First-principles data

Calculations on a Ga atom (bonded to 4 O; 3.06 Å from the defect) at interstitial H (charge -1; as H on metal; nearest metals Ga at 1.6 Å, Zn at 1.7 Å, Ga at 3.1 Å, Ga at 3.1 Å and Ga at 3.1 Å) in low-density a-InGaZnO4 (ρ = 5.53 g/cm³) with r2SCAN meta-GGA (remark: not checked against measurements; a learned potential made the glass; usually not the lowest form at this charge; without the cell's charged background, about 0.2 eV higher per unit of positive charge; with the core hole its sign may differ) yield an initial-state ΔBE(Ga 1s) vs. the Ga mean in the defect-free film of -0.41 eV and an initial-state ΔBE(Ga 1s) vs. the same atom without the defect of -0.11 eV.